Calculated properties

Cu2 Ge1 Sc2 Se8 Si1 in #5 by r2SCAN → mean distance between the scandium site and the 4 closest atoms 2.594 Å
MgAgScSe3 in Cm by r2SCAN → mean distance between the scandium site and the 4 closest atoms 2.576 Å